BaIrIn3 (space group I4mm, #107) by r2SCAN => states at the Fermi level 0.63 per eV per atom
ZrCo3Si2 (space group P6/mmm) by r2SCAN => electrons per atom (filled shells, Zr 4d) 3.1, band centre from the Fermi level (filled shells, Zr 4d) -2.83 eV, electrons per atom (filled shells, Co 3d) 8.0, band centre from the Fermi level (filled shells, Co 3d) -2.13 eV, electrons per atom (filled shells, Si 3p) 2.9, band centre from the Fermi level (filled shells, Si 3p) -4.58 eV
CsPb3Cl7 (space group C2/m, #12) by r2SCAN+rVV10 shifted to the HSE06 gap => refractive index at long wavelengths 2.04, electronic permittivity 4.14, refractive index at 589 nm 2.11, birefringence at long wavelengths 0.075, birefringence at 589 nm 0.094, Abbe number 20
Cs2KPu3O12 (space group R-3m, #166) by r2SCAN => theoretical band gap 1.17 eV
La2AlGe (space group P2_1/m, #11) by r2SCAN => states at the Fermi level 0.37 per eV per atom
C14H15Cl2N3Zn (space group P-1, #2) by r2SCAN+rVV10 => hole mass (at 7° from [101]) 1.8 m_e, hole mass (at 25° from b) 8.9 m_e, hole mass (at 26° from [110]) 13 m_e
CoNi6Sb (space group P4/mmm, #123) by r2SCAN => formation energy -0.02 eV/atom
SrCa2Pd6PtB2 (space group R-3m, #166) by r2SCAN => states at the Fermi level per eV per atom of its element (Sr 4d) 0.12, states at the Fermi level per eV per atom of its element (Ca 3d) 0.17, states at the Fermi level per eV per atom of its element (Pd 4d) 0.10, states at the Fermi level per eV per atom of its element (Pt 5d) 0.14, states at the Fermi level per eV per atom of its element (B 2p) 0.30
CuTiF6 (space group C2/c, #15) by r2SCAN shifted to the HSE06 gap => onset of direct absorption at 1 per μm 4.69 eV, theoretical onset above band gap 0.09 eV, onset of direct absorption at 10 per μm 4.70 eV, direct absorption at 589 nm 0.00 per μm, efficiency of an ideal solar cell 0.5 μm thick by direct absorption 0.0 %
Mo2IrPt (space group Pmmm, #47) by r2SCAN => unscreened plasma energy of free electrons 6.14 eV, least unscreened plasma energy over polarisations 5.06 eV, lowest plasmon 13.37 eV, sunlight absorbed by an opaque piece 34 %, daylight through a 10 nm film 10 %, width of hyperbolic range 0.00 eV
SrYScTe4 (space group P2/m, #10) by r2SCAN+rVV10 => hole mass (along a) 0.21 m_e, hole mass (along b) 0.40 m_e, hole mass (normal to the ab plane) 1.2 m_e
SrZnSb (space group C2/m, #12) by r2SCAN+rVV10 => mean Bader basin volume (Sr) 21.0 Å³, mean Bader basin volume (Zn) 21.2 Å³, mean Bader basin volume (Sb) 45.1 Å³